Simulation summary

According to r2SCAN+rVV10, triclinic C<sub>10</sub>H<sub>22</sub>Br<sub>2</sub>N<sub>4</sub>O<sub>2</sub> (P-1, #2) has a stiffness coefficient c<sub>11</sub> of 21.3 GPa, a stiffness coefficient c<sub>12</sub> of 11.9 GPa, a stiffness coefficient c<sub>13</sub> of 16.7 GPa, a stiffness coefficient c<sub>22</sub> of 30.1 GPa, a stiffness coefficient c<sub>23</sub> of 12.4 GPa and a stiffness coefficient c<sub>33</sub> of 37.8 GPa.

At the r2SCAN+rVV10 level, tetragonal SrAsSe<sub>2</sub>F (P4/nmm, #129) shows a mass density of 5.16 g/cm^3.